Simulation summary

| Compound | Case | Method | Remark | d_min(C_ads-W_surf) [Å] |
|---|---|---|---|---|
| Mo(CO)₆ on clean W(110) | coverage 0.88 per nm², intact | rev-vdW-DF2 | at best metastable, as a reacted form is lower in r2SCAN+rVV10 | 2.13 |